Computed values

rhombohedral SbFeO₃ (R3m) | DFT-r2SCAN | mean electron effective mass: 2.77 electron masses
alpha-gallium orthophosphate (P3₁21), uniaxially strained by -1.5% along [11-20], zero transverse strain | DFT-PBE | mean electron effective mass: 0.52 electron masses